Simulation summary

Task: estimate the r2SCAN+rVV10 result for the reaction Ru(EtCp)* + H2 → RuH* + EtCpH on amorphous Al2O3 with 7.2 OH per nm², carrying the product of O-H* + Ru(EtCp)2 → O-Ru(EtCp)* + EtCpH (1.11 nm² cell) (remark: one patch of a glass that a learned potential made; the reference surface relaxed to a lower form; the slab has a lower form).
Answer: interatomic distance across the newly formed Ru–H bond in the relaxed product 1.55 Å

Q: What does r2SCAN+rVV10 give for the reaction Ru(tmm)(CO)2* + H2 → Ru(tmm)(CO)(H2)* + CO on amorphous Si3N4 with 4.3 NH2 and 4.3 NH per nm², carrying the product of Ru(tmm)(CO)3 → Ru(tmm)(CO)2* + CO (A = 1.16 nm² per cell) (remark: its edge-sharing tetrahedra may be unusually reactive; one patch of a glass that a learned potential made; the slab has a lower form)?
A: The interatomic distance across the newly formed Ru–H bond in the relaxed product is 1.74 Å.